Computed values

1. boron nitride (F-43m), Ni_B, charge 0, spin 3/2, about Td symmetry, nucleus: Ni with 4 N at 1.79 Å, part of the defect and with the most spin: r2SCAN on HSE06 geometries (remark: not checked against measurements) nickel-61 quadrupolar coupling constant C_Q 0.00 MHz
2. wurtzite aluminum nitride (P6₃mc), Ni_Al, charge -1, spin 1, about Cs symmetry, nucleus: Ni with 4 N at 2.01 to 2.03 Å, part of the defect and with the most spin: PBEsol on HSE06 geometries (remark: not checked against measurements) nickel-61 quadrupolar coupling constant C_Q -37.0 MHz